PET-MAD-S 1.6 (machine-learned potential) gives Al<sub>3</sub>CuNiCo (Amm2) ([100]–[001] shear strain: +4.5%) a total energy per atom referenced to zero strain of 9.720 meV/atom and a shear stress τ of 5.796 GPa.
PET-OMat-S (machine-learned potential) gives CdMgTe<sub>2</sub> (R3m) (-3% isotropic strain within the (0001) plane) a total energy per atom referenced to zero strain of 12.63 meV/atom and a mean in-plane stress (negative in compression) of -1.996 GPa.